Computed values

GGA-PBEsol predicts that the WIr₃Co₂(110) surface [C2/m] (t_film = 5.1 Å) has a workfunction of 4.82 eV.

TM gives the TaWMo₂(010) surface [Imm2] (t_film = 9.0 Å) a workfunction of 4.67 eV.

HSEsol gives the (100) surface of Cu2GeSe3 [Cmc21] (17.5 Å film) an electron affinity (EA) of 4.24 eV.

SCAN predicts that SrB₆ [Pm-3m] has a calculated highest occupied to lowest unoccupied eigenvalue gap of 0.000 eV.

r2SCAN+rVV10 predicts that Ga-site Hg (Hg_Ga) in TaPd₉Ga₂ [P4/mmm] (1/8 substitution) (remark: doubtful: it includes the strain energy of another functional's geometry) has a substitutional energy of 1.23 eV.

HSE gives a neutral Se vacancy (V_Se) (next to 2 Cr and 1 Nb) in a sheet of NbCr₂Se₆ (27-atom host supercell) (remark: doubtful: this k-mesh is coarse for a metal) a workfunction of 5.50 eV.

r2SCAN+rVV10 predicts that the Ti₃In(100) surface [Pmmn] (t_film = 11.8 Å) has a calculated bandgap of 0.00 eV.

GGA-PBEsol predicts that the (100) surface of Pt4In [I4/m] (6.3 Å film) (remark: doubtful) has a DOS near EF (about ±0.2 eV) of 1.027 states/eV per atom.

HSE12s predicts that Cd3S2Se [P63mc] has a calculated minimum direct band gap of 1.859 eV.

HISS gives the Fe₅Sn(10-10) surface [P-3m1] (t_film = 7.1 Å) a workfunction of 3.76 eV.

r²SCAN gives the (11-20) surface of BeZn3Se4 [R3m] (7.8 Å film) a valence band maximum below the vacuum level of 6.07 eV.

r²SCAN predicts that Zr₃Ta₂AlC₂ [P3m1] has a lattice parameter a of 3.193 Å, a unit-cell parameter c of 15.03 Å, a calculated density of 8.593 g/cc, an avg. NN distance rNN of 2.431 Å and a smallest interatomic separation of 2.207 Å.

HISS gives the TaCrN(10-10) surface [P31m] (t_film = 8.7 Å) (remark: doubtful: this k-mesh is coarse for a metal) a workfunction of 3.73 eV.

LDA gives the YZnAsO(11-20) surface [R-3m] (t_film = 9.8 Å) a valence band maximum below the vacuum level of 4.19 eV.

BEEF-vdW gives Sn-site Y (Y_Sn) in ζ′-Au₅Sn (1/4 substitution) a DOS near EF (about ±0.4 eV) of 0.301 states/eV per atom.

BEEF-vdW predicts that the Ca₂RhF₈(001) surface [C2/m] (t_film = 12.7 Å) has a workfunction of 6.45 eV.

rev-vdW-DF2 predicts that neutral interstitial Ag (Agᵢ) in Mg₅LaAg₄ [P4/mmm] (supercell size: 40 atoms, reference: pure elements) (remark: doubtful: it includes the strain energy of another functional's geometry) has a defect formation energy of 1.13 eV.

PET-MAD-S 1.6 (machine-learned potential) gives Ta₂NbW₂Mo₂ [Amm2] an incompressibility of 173 GPa.

vdW-DF2 gives Ga₂Al₂B₂As₅P [C2] (remark: doubtful: it includes the strain energy of another functional's geometry) a ΔEf of -0.11 eV per atom.

EAM (force field) gives Ti₄FeNi [P4/mmm] a Hill shear modulus of 37.28 GPa, a VRH Young's modulus of 101.5 GPa, a C11 of 141.1 GPa, a C12 of 115.0 GPa, a C13 of 116.6 GPa and a C33 of 126.8 GPa.

r²SCAN predicts that a neutral S-on-P antisite (S_P) in a sheet of AlPSiS (supercell size: 48 atoms, reference: pure elements) (remark: doubtful: the cell's symmetry or starting geometry may have kept it from a lower structure) has a defect formation energy of 0.64 eV.

DD-PBE0 gives cubic perovskite CsMnCl₃ a calculated widest band gap in the vicinity of the Fermi level of 6.124 eV, a calculated highest occupied to lowest unoccupied eigenvalue gap of 6.124 eV and a maximum site-projected spin moment of 4.530 μB.

AM05 predicts that YNi₂Al₃ [P6/mmm] has a DOS near EF (about ±0.4 eV) of 0.468 states/eV per atom.

HSE06+D3 predicts that a sheet of InSbSTe2 [Pm] (1 layer) has an avg. NN distance rNN of 2.726 Å, a vertical height h between the lowest and highest atoms of 7.090 Å, a lattice parameter a of 4.202 Å and a b of 7.043 Å.